First-principles data

Calculations on the step along [001] on the (110) surface of NiAl [Pm-3m] (unreconstructed, one layer high, from the vicinal (210) surface with terraces 6.1 Å wide, second lowest-energy edge termination in PBEsol at midway chemical potentials, whose least coordinated atom is Ni with 8 neighbours, with 0.5 fewer Al atoms per period than the crystal and its terraces would have) with GGA-PBEsol yield an E_step(unrelaxed) − E_step(relaxed) per step period of 31 meV, a number of missing neighbors within 2.98 Å per step period, in excess of those of the terraces of 2, a translational period parallel to the ledge of 2.86 Å and a ledge height of 2.02 Å.
With GGA-PBEsol, we obtain for the ledge along [1-11] on the (110)-oriented surface of cubic AlRu [Pm-3m, #221] (unreconstructed, monatomic step, from vicinal (6 5 -1), terrace width 13.4 Å) an E_step(unrelaxed) − E_step(relaxed) per step period of 196 meV, a number of missing neighbors within 3.09 Å per step period, in excess of those of the terraces of 4, a translational period parallel to the ledge of 5.16 Å and a ledge height of 2.11 Å.
With GGA-PBEsol, we obtain for the densely packed B-step with triangular microfacets on the N termination of the (111) surface of cubic TiN [Fm-3m, #225] (vicinal (331), terrace width = 6.0 Å, step height = 1 layer, unreconstructed, minimum-energy edge termination (PBEsol, midpoint μ), CN_min = 3 (N), N deficit vs bulk + terraces = 0.67 atoms/period) an E_step(unrelaxed) − E_step(relaxed) per step period of -1582 meV, a number of missing neighbors within 2.53 Å per step period, in excess of those of the terraces of 0.0, a translational period parallel to the ledge of 2.98 Å and a ledge height of 2.43 Å.
With GGA-PBEsol, we obtain for the A step (close-packed, with a square microfacet) on the (111) surface of Al [Fm-3m] (unreconstructed, one layer high, from the vicinal (112) surface with terraces 6.6 Å wide) an E_step(unrelaxed) − E_step(relaxed) per step period of 25 meV, a number of missing neighbors within 3.41 Å per step period, in excess of those of the terraces of 2, a translational period parallel to the ledge of 2.84 Å and a ledge height of 2.32 Å.
Calculations on the close-packed ledge of type A, with a fourfold microfacet, on (111)-oriented surfaces of CoSi2 (structure: fluorite (C1), reconstruction: none, terrace termination: full Si-Co-Si layer, step height: one layer, vicinal surface: (112), terrace width: 8.7 Å, edge termination: third lowest in PBEsol energy at mid-range μ, least coordinated atom: Co (CN 4), Si deficiency relative to bulk and terraces: 1 per period) with GGA-PBEsol yield an E_step(unrelaxed) − E_step(relaxed) per step period of 147 meV, a number of missing neighbors within 2.76 Å per step period, in excess of those of the terraces of 2.67, a translational period parallel to the ledge of 3.76 Å and a ledge height of 3.07 Å.
Calculations on the step along [001] on the (110) surface of Cu [Fm-3m] (unreconstructed, one layer high, from the vicinal (320) surface with terraces 6.3 Å wide) with GGA-PBEsol yield an E_step(unrelaxed) − E_step(relaxed) per step period of 12 meV, a number of missing neighbors within 3.03 Å per step period, in excess of those of the terraces of 1, a translational period parallel to the ledge of 3.57 Å and a ledge height of 1.26 Å.